Calculated properties

compound  symmetry  case  functional  average nearest-neighbor outward relaxation at the defect site [Å]  max. displacement of host atoms [Å]
Co2NiAl  P4/mmm  neutral Ni vacancy, 32-atom cell  DFT (PBEsol)  -0.028  0.078
Ga1 Hf1 S1  No. 129  neutral antisite gallium on the sulfur sublattice (Ga_S), 24-atom cell  r2SCAN meta-GGA  0.097  0.110